Simulation summary

Task: estimate the EAM (force field) result for PtAu3 (C2/m) (+2.4% biaxial strain in the (001) plane).
Answer: strain-induced change in total energy 5.743 meV atom⁻¹ and average of the two in-plane principal stresses (tension taken as positive) 1.937 GPa

Task: estimate the r2SCAN result for Sr$_{6}$InGa$_{2}$Si$_{3}$ (strontium indium gallium silicide) (C2).
Answer: mean atomic volume 30.3 Å³ per atom

Task: estimate the r2SCAN result for AuBiS$_{2}$ (gold bismuth sulfide) (R-3m) ((0001) biaxial strain, ε = +1.5%).
Answer: mean atomic volume 29.2 Å³ per atom

Task: estimate the r2SCAN result for the Y-Ir-Al compound YIrAl$_{2}$ (Cmcm).
Answer: average DOS within approximately ±0.2 eV of the Fermi level 0.580 states/eV per atom

Task: estimate the MACE-MPA-0 (machine-learned potential) result for the Pt-Cu compound PtCu$_{2}$ (Fm-3m).
Answer: mean atomic volume 16.6 Å³ per atom

Task: estimate the HSE03 result for Au8Sn (I4/mmm).
Answer: mean atomic volume 18.2 Å³ per atom

Q: What does PET-OMAD-S (machine-learned potential) give for LaLuY$_{2}$O$_{6}$ (lanthanum lutetium yttrium oxide) (Pm) (under uniaxial strain of -1% in the [100] direction) (remark: doubtful: it relaxed to a cell whose proportions differ from the given one's by over 8%)?
A: The mean atomic volume is 14.0 Å³ per atom.

Q: What does EV93 give for Sr$_{2}$LaNbO$_{6}$ (strontium lanthanum niobium oxide) (C2/m) (remark: doubtful)?
A: The effective mass of electrons is 1.05 m₀.

Q: What does r2SCAN give for cubic Ti$_{2}$C?
A: The mean atomic volume is 13.4 Å³ per atom.

Q: What does r2SCAN give for VSe$_{2}$ (vanadium selenide) (P4$_{2}$/mnm) (remark: doubtful: it relaxed to a cell whose proportions differ from the given one's by over 8%)?
A: The average DOS within approximately ±0.2 eV of the Fermi level is 0.586 states/eV per atom, the spin polarization near E$_{F}$ is 82.82 % and the highest spin magnetic moment among all atomic sites is 1.716 μ_B.

Task: estimate the rVV10 result for ordered ZnBr$_{0.5}$Cl$_{1.5}$ (Fmm2).
Answer: effective mass of electrons 0.33 m₀

Task: estimate the r2SCAN result for MAX-phase V$_{2}$GaC (+3% (0001) biaxial strain, out-of-plane dimension fixed).
Answer: calculated E$_{g}$ 0.00 eV